formula & space group & system & method & remark & result \\
\hline
AuAl2 & Fm-3m & Zr on Au's site & DFT (r2SCAN) & not checked against measurements & solution energy of Zr relative to bulk Zr and bulk Au 3.57 eV \\
RhAl & Pm-3m & Rh-site Au (Au(Rh)), rich limits set by the pure elements or spontaneous vacancies, ignoring other compounds & optB86b-vdW on r2SCAN geometries & not checked against measurements & heat of solution of bulk gold at the Rh-rich limit 2.20 eV; heat of solution of bulk gold at the Al-rich limit 0.46 eV \\
Ti2CN & I41/amd & Ti-site Re (Re(Ti)), an ordered alloy & RPBE on r2SCAN geometries & not checked against measurements & solution energy of Re relative to bulk Re and bulk Ti 3.32 eV \\
TiC & Fm-3m & Ti-site La (La(Ti)), rich limits set by the pure elements or spontaneous vacancies, ignoring other compounds & DFT (r2SCAN) & not checked against measurements & heat of solution of bulk lanthanum at the Ti-rich limit 6.21 eV; heat of solution of bulk lanthanum at the C-rich limit 5.41 eV \\
extra molybdenum atom in amorphous SiOₓ where x = 1.75 & - & charge +3, Fermi level at mid-gap, mean over cells' lowest sites & r2SCAN+rVV10 on r2SCAN geometries & not checked against measurements; the glass is a bond-switching model & E_sol (ref. bulk Mo) 10.02 eV; insertion energy relative to an isolated Mo atom 4.03 eV \\
TaN & P-62m & interstitial Co & DFT (r2SCAN) & not checked against measurements; may not be converged with the cell's size & dissolution energy of Co, referenced to bulk Co 5.70 eV \\
ZrN & Fm-3m & Zr-site Y (Y(Zr)) & DFT (r2SCAN) & not checked against measurements & solution energy of Y relative to bulk Y and bulk Zr 0.03 eV \\
NiSi2 & Fm-3m & Si-site Sc (Sc(Si)) & optB86b-vdW on r2SCAN geometries & not checked against measurements & solution energy of Sc relative to bulk Sc and bulk Si -0.74 eV \\
Ta2AlC & P63/mmc & Ta-site Ti (Ti(Ta)) & RPBE on r2SCAN geometries & not checked against measurements & solution energy of Ti relative to bulk Ti and bulk Ta -0.65 eV \\
TiTaN2 & I41/amd & F at an interstitial site (F(i)), most stable site, F taken from HF with release of H2 & PBEsol on rescaled r2SCAN geometries & not checked against measurements; the real crystal is probably full of vacancies, unlike this ideal one & energy of solution ΔE_sol (ZPE not included) 4.94 eV; solution energy with zero-point vibrational energy (ZPVE) evaluated at the r2SCAN level 4.90 eV \\
Ru2Al3 & I4/mmm & Pt on Ru's site & DFT (r2SCAN) & not checked against measurements & solution energy of Pt relative to bulk Pt and bulk Ru -0.92 eV \\
ZrB2 & P6/mmm & B-site Cd (Cd(B)) & optB86b-vdW on r2SCAN geometries & not checked against measurements; may not be converged with the cell's size & solution energy of Cd relative to bulk Cd and bulk B 6.27 eV \\
V2AlC & P63/mmc & Cl at an interstitial site (Cl(i)), most stable site, Cl next to 3 Al and 2 V, Cl taken from HCl with release of H2 & DFT (r2SCAN) & not checked against measurements & energy of solution ΔE_sol (ZPE not included) 4.20 eV; dissolution energy including zero-point vibrational energy 4.22 eV \\
ZrC & Fm-3m & Zr-site Ti (Ti(Zr)) & optB86b-vdW on r2SCAN geometries & not checked against measurements & solution energy of Ti relative to bulk Ti and bulk Zr 0.59 eV \\
RuSi & Pm-3m & Si-site W (W(Si)), rich limits set by the pure elements or spontaneous vacancies, ignoring other compounds & DFT (r2SCAN) & not checked against measurements; may not be converged with the cell's size & heat of solution of bulk tungsten at the Ru-rich limit 2.56 eV; heat of solution of bulk tungsten at the Si-rich limit 2.83 eV \\
a-GeSe & - & one H2O molecule, at one cell's lowest site, centred 2.92 Å from the nearest atom of the undisturbed glass, closest contact H to Se 2.56 Å & PBE0-D3(BJ) on r2SCAN+rVV10 geometries & not checked against measurements; a learned potential made the glass & ΔE_sol (free gas → dissolved state, negative if exothermic) -0.49 eV \\